{"formula": "NpCuRbS₃", "sg": "Cmcm", "xc": "hybrid DFT (HSE06)", "calculated Eg [eV]": 2.00}
{"formula": "In₂Ca₅N₄", "sg": "Cmce", "xc": "hybrid DFT (HSE06)", "calculated Eg [eV]": 0.00}
{"formula": "Cu₂F₃", "sg": "Imm2", "xc": "r2SCAN+U", "calculated Eg [eV]": 0.00}
{"formula": "TaCs₂Br₂Cl₄", "sg": "I4/mmm", "xc": "hybrid DFT (HSE06)", "calculated Eg [eV]": 1.12}
{"formula": "HoInSe2", "sg": "R-3m", "xc": "hybrid DFT (HSE06)", "remark": "4f levels left out", "calculated Eg [eV]": 1.10}
{"formula": "3R-AgNiO2", "sg": "R-3m", "xc": "hybrid DFT (HSE06)", "calculated Eg [eV]": 0.11}
{"formula": "Cs2PbGeCl6", "sg": "Fm-3m", "xc": "hybrid DFT (HSE06)", "calculated Eg [eV]": 1.95}
{"formula": "Zr₄AmGd₃O₁₄", "sg": "R3̄m", "xc": "hybrid DFT (HSE06)", "calculated Eg [eV]": 3.44}
{"formula": "RhLaCa₃O₆", "sg": "R3̄c", "xc": "hybrid DFT (HSE06)", "calculated Eg [eV]": 3.80}
{"formula": "SbOF3", "sg": "Cmcm", "xc": "r2SCAN+rVV10", "calculated Eg [eV]": 2.46}
{"formula": "BiSn₂In", "sg": "I4̄2d", "xc": "r2SCAN+rVV10", "calculated Eg [eV]": 0.00}
{"formula": "Bi₂YK₃Te₆", "sg": "C2/m", "xc": "hybrid DFT (HSE06)", "calculated Eg [eV]": 2.28}
{"formula": "RuCaO₄", "sg": "I4₁/amd", "xc": "hybrid DFT (HSE06)", "calculated Eg [eV]": 2.42}
{"formula": "Sr5CaSb4", "sg": "C2/m", "xc": "hybrid DFT (HSE06)", "calculated Eg [eV]": 0.49}
{"formula": "PaLa₂NaS₆", "sg": "R3", "xc": "hybrid DFT (HSE06)", "calculated Eg [eV]": 3.33}
{"formula": "Mg₁₉Sr₅Si₁₂", "sg": "P6̄2m", "xc": "hybrid DFT (HSE06)", "calculated Eg [eV]": 0.00}
{"formula": "NiIrF6", "sg": "P-31c", "xc": "hybrid DFT (HSE06)", "calculated Eg [eV]": 2.03}
{"formula": "CdCeRbTe₃", "sg": "Cmcm", "xc": "hybrid DFT (HSE06)", "calculated Eg [eV]": 2.42}
{"formula": "CaGa2Al4", "sg": "P42/mnm", "xc": "DFT (r2SCAN)", "calculated Eg [eV]": 0.00}
{"formula": "Cr₈Cu₃GeS₁₆", "sg": "R3m", "xc": "hybrid DFT (HSE06)", "calculated Eg [eV]": 0.00}
{"formula": "NaFe₂(SO₃)₂(OH)·H₂O", "sg": "P1̄", "xc": "hybrid DFT (HSE06)", "calculated Eg [eV]": 3.49}
{"formula": "C₂H₈CdCl₂N₄S₂", "sg": "Pmn2₁", "xc": "hybrid DFT (HSE06)", "calculated Eg [eV]": 4.63}
{"formula": "Zn₃Ba₂F₁₀", "sg": "C2/m", "xc": "hybrid DFT (HSE06)", "calculated Eg [eV]": 7.01}
{"formula": "BiAuCaSr", "sg": "F4̄3m", "xc": "hybrid DFT (HSE06)", "calculated Eg [eV]": 0.43}